Computed values

PBEsol predicts that Ti5Ir in C2/m has a compression modulus of 146 GPa. HSE06+D3(BJ) gives C4H20B4Cl2N2O6 in P-1 (pressurized to 3 GPa) a compression modulus of 30 GPa. Experiment gives USb (Pm-3m) a bulk modulus of 84 GPa (8-coordinate, high-pressure phase). PBEsol gives uranium antimonide (USb) in Pm-3m a compression modulus of 94 GPa. HSE06 predicts that MnRhCoAl in F-43m has a compression modulus of 138 GPa. PET-OMAD-S (machine-learned potential) gives ordered Rb2K0.5Na0.5As in P-6m2 a compression modulus of 14 GPa. HSE06 gives Ga3Al3P4Sb2 in P3m1 a compression modulus of 73 GPa. PBEsol predicts that Ag4Co in Ibam has a compression modulus of 122 GPa. r²SCAN predicts that Sc6Co2Ru3 in Immm has a compression modulus of 120 GPa. LDA predicts that HfMnRhGe in F-43m has a compression modulus of 225 GPa. PBEsol gives CsBi2 in Fd-3m (on the lattice of RbBi2) a compression modulus of 39 GPa. r²SCAN gives CsNa2As in R-3m a compression modulus of 13 GPa. PET-OMat-S (machine-learned potential) gives Ga3AlN2P2 in Pm a compression modulus of 103 GPa. MACE-MPA-0 (machine-learned potential) gives Eu3SnSeTe3 in R3m a compression modulus of 39 GPa. PET-MAD-S 1.6 (machine-learned potential) gives Hf2C in P-3m1 (keeping the Ta2C lattice) a compression modulus of 219 GPa. SevenNet-0+D3(BJ) (machine-learned potential) predicts that Ca5N2SeS in Cm has a compression modulus of 60 GPa. MACE-MPA-0 (machine-learned potential) predicts that CsRbPtC2 in P3m1 has a compression modulus of 37 GPa. PBEsol gives Ir3AgCu2Al2 in Pmmm a compression modulus of 220 GPa. MACE-MPA-0 (machine-learned potential) predicts that Ti4InAs3 in P63/mmc has a compression modulus of 98 GPa. r2SCAN+D3(BJ) gives ordered Zr0.25Ti0.75Te2 in R-3m a compression modulus of 28 GPa. PET-MAD-S 1.6 (machine-learned potential) predicts that Cd8Ge in I4/mmm has a compression modulus of 57 GPa. HSE06 predicts that yttrium disulfide (YS2) in C2/m has a compression modulus of 75 GPa. Experimentally, CdTe (F-43m) has a bulk modulus of 42.1 GPa. WC predicts that hexagonal cadmium telluride has a compression modulus of 42 GPa. PBEsol predicts that ordered Ba0.5Sr0.5SnSe2 in P2/m has a compression modulus of 48 GPa. PBEsol gives Gd2Ag2In in P4/mbm a compression modulus of 71 GPa.